Computed values

rMS-RPBEl gives the orthorhombic CuPdBiSe<sub>3</sub> (001) surface (space group P2<sub>1</sub>2<sub>1</sub>2<sub>1</sub>, no. 19) (13.3 Å slab) an electron affinity of 4.15 eV. r2SCAN gives the Li<sub>Cu</sub> defect in triclinic Pt<sub>4</sub>Cu<sub>2</sub>Al<sub>9</sub> (space group P-1, no. 2) (1 out of 4) a lattice constant a of 4.215 Å, a lattice constant b of 6.651 Å, a lattice constant c of 8.828 Å, a mean distance from the doped site to its 11 nearest neighbours of 2.657 Å and a change in volume per atom of 0.591 %.